[r2SCAN + SOC] hexagonal YZn3N3 in P6_3/mmc: energy separation of the spin-split valence bands = 0.00 meV, VB spin-splitting coefficient α = 0.00 eV Å, conduction-electron spin splitting = 0.00 meV, spin-splitting parameter α of the conduction band = 0.00 eV Å
[r2SCAN + SOC] hexagonal In2SiF6 in P6_3mc: energy separation of the spin-split valence bands = 2 meV, conduction-electron spin splitting = 13 meV, spin-splitting parameter α of the conduction band = 0.13 eV Å
[r2SCAN + SOC] rhombohedral Ca2PBr in R-3m: energy separation of the spin-split valence bands = 0.00 meV, VB spin-splitting coefficient α = 0.00 eV Å, conduction-electron spin splitting = 0.00 meV, spin-splitting parameter α of the conduction band = 0.00 eV Å
[r2SCAN + SOC] monoclinic C2H12Br4HgN2O in P2_1/m: energy separation of the spin-split valence bands = 0.00 meV, VB spin-splitting coefficient α = 0.00 eV Å, conduction-electron spin splitting = 0.00 meV, spin-splitting parameter α of the conduction band = 0.00 eV Å
[r2SCAN + SOC] monoclinic ScB3O6 in C2: energy separation of the spin-split valence bands = 0.00 meV, conduction-electron spin splitting = 0.00 meV
[r2SCAN + SOC] trigonal Cs3KNa2As2 in P3m1: energy separation of the spin-split valence bands = 55 meV, conduction-electron spin splitting = 0.00 meV
[r2SCAN + SOC] C12H8F2N2 in P21/c: energy separation of the spin-split valence bands = 0.00 meV, VB spin-splitting coefficient α = 0.00 eV Å, conduction-electron spin splitting = 0.00 meV, spin-splitting parameter α of the conduction band = 0.00 eV Å
[r2SCAN + SOC] rhombohedral Tl3ZrF7 in R3m: energy separation of the spin-split valence bands = 0.00 meV, conduction-electron spin splitting = 0.00 meV, spin-splitting parameter α of the conduction band = 0.10 eV Å
[r2SCAN + SOC] BaYAlTe4 in P21/m: energy separation of the spin-split valence bands = 0.00 meV, VB spin-splitting coefficient α = 0.00 eV Å, conduction-electron spin splitting = 0.00 meV, spin-splitting parameter α of the conduction band = 0.00 eV Å
[r2SCAN + SOC] Rb4AuI2Br in P2/m: energy separation of the spin-split valence bands = 0.00 meV, VB spin-splitting coefficient α = 0.00 eV Å, conduction-electron spin splitting = 0.00 meV, spin-splitting parameter α of the conduction band = 0.00 eV Å
[r2SCAN + SOC] monoclinic CaB2S4 in P2_1/c: energy separation of the spin-split valence bands = 0.00 meV, VB spin-splitting coefficient α = 0.00 eV Å, conduction-electron spin splitting = 0.00 meV, spin-splitting parameter α of the conduction band = 0.00 eV Å
[r2SCAN + SOC] monoclinic P2TeS8 in C2/m: energy separation of the spin-split valence bands = 0.00 meV, VB spin-splitting coefficient α = 0.00 eV Å, conduction-electron spin splitting = 0.00 meV, spin-splitting parameter α of the conduction band = 0.00 eV Å
[r2SCAN + SOC] tetragonal Zr2Pt2GaSb in I-42d: energy separation of the spin-split valence bands = 3 meV, conduction-electron spin splitting = 24 meV, spin-splitting parameter α of the conduction band = 0.30 eV Å
[r2SCAN + SOC] trigonal RbYMo2O8 in P-3m1: energy separation of the spin-split valence bands = 0.00 meV, VB spin-splitting coefficient α = 0.00 eV Å, conduction-electron spin splitting = 0.00 meV, spin-splitting parameter α of the conduction band = 0.00 eV Å
[r2SCAN + SOC] rhombohedral YBe3P3 in R-3: energy separation of the spin-split valence bands = 0.00 meV, VB spin-splitting coefficient α = 0.00 eV Å, conduction-electron spin splitting = 0.00 meV, spin-splitting parameter α of the conduction band = 0.00 eV Å
[r2SCAN + SOC] triclinic KTlF3 in P-1: energy separation of the spin-split valence bands = 0.00 meV, VB spin-splitting coefficient α = 0.00 eV Å, conduction-electron spin splitting = 0.00 meV, spin-splitting parameter α of the conduction band = 0.00 eV Å
[r2SCAN + SOC] orthorhombic PtHI in Ama2: energy separation of the spin-split valence bands = 340 meV, conduction-electron spin splitting = 210 meV
[r2SCAN + SOC] monoclinic C3H10CdNO7P in Cc: energy separation of the spin-split valence bands = 2 meV, conduction-electron spin splitting = 0.00 meV
[r2SCAN + SOC] monoclinic BaYCuTe3 in P2_1/m: energy separation of the spin-split valence bands = 0.00 meV, VB spin-splitting coefficient α = 0.00 eV Å, conduction-electron spin splitting = 0.00 meV, spin-splitting parameter α of the conduction band = 0.00 eV Å
[r2SCAN + SOC] trigonal KNaSO4 in P-3m1: energy separation of the spin-split valence bands = 0.00 meV, VB spin-splitting coefficient α = 0.00 eV Å, conduction-electron spin splitting = 0.00 meV, spin-splitting parameter α of the conduction band = 0.00 eV Å
[r2SCAN + SOC] rhombohedral LiTl(CO3)2 in R-3: energy separation of the spin-split valence bands = 0.00 meV, VB spin-splitting coefficient α = 0.00 eV Å, conduction-electron spin splitting = 0.00 meV, spin-splitting parameter α of the conduction band = 0.00 eV Å
[r2SCAN + SOC] triclinic C20H20N2O6 in P-1: energy separation of the spin-split valence bands = 0.00 meV, VB spin-splitting coefficient α = 0.00 eV Å, conduction-electron spin splitting = 0.00 meV, spin-splitting parameter α of the conduction band = 0.00 eV Å
[r2SCAN + SOC] MgGa2TeO6 in C2/c: energy separation of the spin-split valence bands = 0.00 meV, VB spin-splitting coefficient α = 0.00 eV Å, conduction-electron spin splitting = 0.00 meV, spin-splitting parameter α of the conduction band = 0.00 eV Å
[r2SCAN + SOC] C14H13F3O5 in P-1: energy separation of the spin-split valence bands = 0.00 meV, VB spin-splitting coefficient α = 0.00 eV Å, conduction-electron spin splitting = 0.00 meV, spin-splitting parameter α of the conduction band = 0.00 eV Å
[r2SCAN + SOC] trigonal La2CF2 in P-3m1: energy separation of the spin-split valence bands = 0.00 meV, VB spin-splitting coefficient α = 0.00 eV Å, conduction-electron spin splitting = 0.00 meV, spin-splitting parameter α of the conduction band = 0.00 eV Å
[r2SCAN + SOC] monoclinic K2In2SnO6 in C2/m: energy separation of the spin-split valence bands = 0.00 meV, VB spin-splitting coefficient α = 0.00 eV Å, conduction-electron spin splitting = 0.00 meV, spin-splitting parameter α of the conduction band = 0.00 eV Å
[r2SCAN + SOC] tetragonal K2CaMgBi2 in P-4m2: energy separation of the spin-split valence bands = 0.00 meV, VB spin-splitting coefficient α = 0.07 eV Å, conduction-electron spin splitting = 0.00 meV, spin-splitting parameter α of the conduction band = 0.21 eV Å
[r2SCAN + SOC] CsYSe3O8 in P-1: energy separation of the spin-split valence bands = 0.00 meV, VB spin-splitting coefficient α = 0.00 eV Å, conduction-electron spin splitting = 0.00 meV, spin-splitting parameter α of the conduction band = 0.00 eV Å
[r2SCAN + SOC] monoclinic CaAcAlS4 in P2_1/m: energy separation of the spin-split valence bands = 0.00 meV, VB spin-splitting coefficient α = 0.00 eV Å, conduction-electron spin splitting = 0.00 meV, spin-splitting parameter α of the conduction band = 0.00 eV Å
[r2SCAN + SOC] monoclinic Y2CuS4 in P2_1/c: energy separation of the spin-split valence bands = 0.00 meV, VB spin-splitting coefficient α = 0.00 eV Å, conduction-electron spin splitting = 0.00 meV, spin-splitting parameter α of the conduction band = 0.00 eV Å
[r2SCAN + SOC] KLa2AgS4 in Cmcm: energy separation of the spin-split valence bands = 0.00 meV, VB spin-splitting coefficient α = 0.00 eV Å, conduction-electron spin splitting = 0.00 meV, spin-splitting parameter α of the conduction band = 0.00 eV Å
[r2SCAN + SOC] monoclinic Ag2TiTe3 in C2/m: energy separation of the spin-split valence bands = 0.00 meV, VB spin-splitting coefficient α = 0.00 eV Å, conduction-electron spin splitting = 0.00 meV, spin-splitting parameter α of the conduction band = 0.00 eV Å